Calculated properties

Compound; Space group; Case; Method; Remark; Result
BaPd2Sb2; P4/nmm; (100) surface, 7.1 Å film; HSE12s; -; computed bandgap energy 0.00 eV
NbWIr₂; Pmmm, orthorhombic; Ir_W⁰, 32-atom cell; r²SCAN; -; "mean radial displacement of the defect's first coordination shell (positive outward) -0.015 angstrom; greatest distance moved by any host atom 0.039 angstrom"
Hf₄TiCrC₄; C2/m, monoclinic; Nᵢ⁰, 30-atom cell, from the pure elements; PET-OMat-S (machine-learned potential); -; formation energy E_f -3.00 eV
Mo₃S₃Se₂Te; P3m1, trigonal; Sb_Te, 1 in 4; LDA; doubtful: it includes the strain energy of another functional's geometry; substitutional energy 0.79 eV